Q: What does MACE-MPA-0+D3(BJ) (machine-learned potential) give for a neutral Zr vacancy in Hf2ZrSe6 in P-3m1 (36-atom cell, from the pure elements)?
A: The formation energy E_f is 7.4 eV.

Task: estimate the DFT-PBE result for the neutral Pt vacancy (VPt) (next to 3 Ge, 1 Si and 4 Ti) in rhombohedral Pt2Ti2GeSi in R3m (relative to the pure elements, supercell of 24 atoms) (remark: doubtful: it includes the strain energy of another functional's geometry).
Answer: formation energy E_f 2.7 eV

Task: estimate the PET-OMat-S (machine-learned potential) result for cubic Ga3Li in Pm-3m.
Answer: volume per atom 17 A^3/atom

Q: What does DFT-HSE06 give for the (010) monoclinic Hg3CdZn2Te6 surface in Cm (13.4 Å thick)?
A: The E_vac − E_VBM is 5.6 eV.

Q: What does vdW-DF-cx give for a 2D sheet of monoclinic SnZrSe4 in P2/m (1L nanosheet) (remark: doubtful: it includes the strain energy of another functional's geometry)?
A: The ΔE_f is -0.8 eV per atom.

Task: estimate the DFT-PBE result for the (100) tetragonal ZrO2 surface (3.6 Å thick).
Answer: theoretical VBM–CBM gap 3.6 eV
Experiment gives bulk ZrO2 (tetragonal, P42/nmc) a band gap of 5.8 eV.

Q: What does DFT-PBEsol give for tetragonal Co8FeSe4S4 in I4/mmm?
A: The theoretical VBM–CBM gap is 0.0 eV.

Task: estimate the DFT-PBE result for monoclinic InSc5N6 in C2/m.
Answer: minimum distance between any two atoms 2.203 angstrom

Q: What does DFT-PBEsol give for the (001) surface of SnGe2O6 in C2/c (10.6 Å film)?
A: The conduction band minimum below the vacuum level is 6.0 eV.

Task: estimate the MACE-MPA-0 (machine-learned potential) result for a neutral B antisite on the As site (BAs) in cristobalite-type BAsO4 (relative to the pure elements, supercell of 30 atoms).
Answer: formation energy E_f 0.3 eV

Task: estimate the DFT-PBE result for the (111) cubic Ag3Ta surface in Pm-3m (9.6 Å thick).
Answer: nearest-neighbor distance averaged over all atoms 2.767 angstrom, distance between the top and bottom atomic planes of the slab 7.870 angstrom and minimum distance between any two atoms 2.754 angstrom

Q: What does DFT-PBEsol give for a neutral W vacancy (next to 8 Ge and 2 Si) in WGeSi in Cm (36-atom cell, from the pure elements)?
A: The formation energy E_f is 1.8 eV.

Task: estimate the DFT-PBEsol result for Si replacing Al (SiAl) in rhombohedral AlZnScO4 in R3m (substitution level 1/4).
Answer: substitution energy 2.9 eV

Q: What does PBE+D3(BJ) give for rhombohedral Sn3Se5S in R3?
A: The m_h* (harmonic average over directions) is 0.573 m₀.

Task: estimate the vdW-DF-C09 result for the (100) tetragonal FeLiAs surface in P4/nmm (3.8 Å thick) (remark: doubtful: it includes the strain energy of another functional's geometry).
Answer: surface energy σ 1.4 J/m^2

Q: What does DFT-PBE give for Na substituting for Hf in TiHfCN in R3m (1 in 7)?
A: The density of states within about 0.4 eV of the Fermi energy is 0.226 states/eV per atom.